orthorhombic CoPt5Rh2 (Fmmm) / DFT (r2SCAN) / sizes of spin moments (with spin-orbit coupling, Co): 2.28 μB / sizes of spin moments (with spin-orbit coupling, Rh): 0.89 μB / sizes of spin moments (with spin-orbit coupling, Pt): 0.37 μB / net spin moment (with spin-orbit coupling): 5.66 μB per formula unit
orthorhombic CoIr4Rh (Pmmn) / DFT (r2SCAN) / sizes of spin moments (with spin-orbit coupling, Co): 1.92 μB
trigonal I6Li2U (P-31c) / r²SCAN+rVV10 / sizes of spin moments (with spin-orbit coupling, U): 1.96 μB
monoclinic Br2Mn2O3Te (P21/m) / r²SCAN+U+rVV10 / sizes of spin moments (with spin-orbit coupling, Mn): 4.17 μB
rhombohedral AuPdPt2 (R-3m) / DFT (r2SCAN) / sizes of spin moments (with spin-orbit coupling, Pd): 0.21 μB / sizes of spin moments (with spin-orbit coupling, Pt): 0.09 μB / net spin moment (with spin-orbit coupling): 0.38 μB per formula unit
rhombohedral EuI6Pb2 (R-3m) / r²SCAN+rVV10 / sizes of spin moments (with spin-orbit coupling, Eu): 6.88 μB / net spin moment (with spin-orbit coupling): 6.94 μB per formula unit
rhombohedral NpRbSSe (R3m) / r²SCAN+rVV10 / sizes of spin moments (with spin-orbit coupling, Np): 3.56 μB / net spin moment (with spin-orbit coupling): 3.88 μB per formula unit
TiTaCo2 (Fm-3m) / DFT (r2SCAN) / sizes of spin moments (with spin-orbit coupling, Co): 1.50 μB / net spin moment (with spin-orbit coupling): 2.87 μB per formula unit
monoclinic Br8Ga2NpPb (P2/m) / r²SCAN+rVV10 / sizes of spin moments (with spin-orbit coupling, Np): 2.85 μB
triclinic F5O2Pb (P-1) / r²SCAN+rVV10 / sizes of spin moments (with spin-orbit coupling, O): 0.29 μB / net spin moment (with spin-orbit coupling): 1.00 μB per formula unit
rhombohedral Ac2K2O7Rh (R-3c) / DFT (r2SCAN) / sizes of spin moments (with spin-orbit coupling, Rh): 1.21 μB
triclinic C6H18CoHgN4S5Sb2 (P-1) / r²SCAN+rVV10 / sizes of spin moments (with spin-orbit coupling, Co): 2.41 μB
Tl3RhF7 (P1) / r²SCAN+rVV10 / sizes of spin moments (with spin-orbit coupling, Rh): 0.49 μB
monoclinic AmBa2O6Yb (C2/m) / DFT (r2SCAN) / sizes of spin moments (with spin-orbit coupling, Yb): 0.84 μB / sizes of spin moments (with spin-orbit coupling, Am): 3.77 μB
orthorhombic FePt5 (Cmmm) / DFT (r2SCAN) / sizes of spin moments (with spin-orbit coupling, Fe): 3.54 μB / sizes of spin moments (with spin-orbit coupling, Pt): 0.33 μB / net spin moment (with spin-orbit coupling): 5.07 μB per formula unit
monoclinic K2PaTe4Ti (P2/m) / r²SCAN+rVV10 / sizes of spin moments (with spin-orbit coupling, Pa): 1.02 μB / sizes of spin moments (with spin-orbit coupling, Ti): 1.43 μB
tetragonal CrPt6Sb (P4/mmm) / DFT (r2SCAN) / sizes of spin moments (with spin-orbit coupling, Cr): 3.28 μB / net spin moment (with spin-orbit coupling): 3.73 μB per formula unit
trigonal Br6GaInU (P-31c) / r²SCAN+U / sizes of spin moments (with spin-orbit coupling, U): 1.86 μB / net spin moment (with spin-orbit coupling): 1.90 μB per formula unit
monoclinic MnPd2Te3 (P21/m) / r²SCAN+rVV10 / sizes of spin moments (with spin-orbit coupling, Mn): 4.11 μB
tetragonal RuSnZn (I4/mmm) / DFT (r2SCAN) / sizes of spin moments (with spin-orbit coupling, Ru): 0.32 μB
monoclinic Cu2Ra2S5U (C2/m) / DFT (r2SCAN) / sizes of spin moments (with spin-orbit coupling, U): 1.81 μB
tetragonal GePd2PuSi (I4mm) / DFT (r2SCAN) / sizes of spin moments (with spin-orbit coupling, Pu): 4.74 μB
monoclinic CrPa8S17 (C2/m) / DFT (r2SCAN) / sizes of spin moments (with spin-orbit coupling, Cr): 2.97 μB / net spin moment (with spin-orbit coupling): 11.18 μB per formula unit
monoclinic Bi7Fe3O21Ti3 (Cm) / r²SCAN+U / sizes of spin moments (with spin-orbit coupling, Fe): 3.87 μB
tetragonal cerium orthotantalate (I41/a) / r²SCAN+U / sizes of spin moments (with spin-orbit coupling, Ce): 0.94 μB / net spin moment (with spin-orbit coupling): 0.99 μB per formula unit
cubic AmClCu6O8 (Fm-3m) / DFT (r2SCAN) / sizes of spin moments (with spin-orbit coupling, Am): 4.45 μB / net spin moment (with spin-orbit coupling): 5.83 μB per formula unit
Na2PbTcCl8 (P2/m) / r²SCAN+rVV10 / sizes of spin moments (with spin-orbit coupling, Tc): 2.00 μB
monoclinic Cl12HgMn5 (C2/m) / r²SCAN+U+rVV10 / sizes of spin moments (with spin-orbit coupling, Mn): 4.51 μB / net spin moment (with spin-orbit coupling): 5.00 μB per formula unit
orthorhombic Ba2PbPuS5 (Cmc21) / r²SCAN+rVV10 / sizes of spin moments (with spin-orbit coupling, Pu): 4.07 μB
tetragonal NiPt2Sn (I4/mmm) / DFT (r2SCAN) / sizes of spin moments (with spin-orbit coupling, Ni): 0.45 μB
HfFe6Sn6 (P6/mmm) / DFT (r2SCAN) / sizes of spin moments (with spin-orbit coupling, Fe): 2.71 μB
Fr3Cu2Cl6 (I4/mmm) / r²SCAN+rVV10 / sizes of spin moments (with spin-orbit coupling, Cu): 0.24 μB